GaN, complex formed by P on the N site and a N interstitial, charge 0, spin 1/2, about Cs symmetry, nucleus: Ga with 4 N at 1.90 to 1.94 Å and 1 P at 2.67 Å, 2.67 Å from the atom with the most spin, mean of 2 alike; r2SCAN on HSE06 geometries (remark: the isotropic part lacks core polarization; in a test radical the isotropic part was over 25% off the all-electron value); isotropic ⁶⁹Ga hyperfine coupling a: 45.9 MHz; axial ⁶⁹Ga hyperfine coupling b (A∥ = a + 2b): 7.84 MHz
beta-Ga2O3, complex formed by Ca on the Ga site and an interstitial Li atom, charge +1, spin 1/2, on the Ga site with 6 O at a mean 2.00 Å, about C1 symmetry, nucleus: Ga with 6 O at 1.94 to 2.07 Å, 4.39 Å from the atom with the most spin; DD-PBE0 on HSE06 geometries (remark: the isotropic part lacks core polarization); isotropic ⁶⁹Ga hyperfine coupling a: -8.60 MHz; axial ⁶⁹Ga hyperfine coupling b (A∥ = a + 2b): 0.75 MHz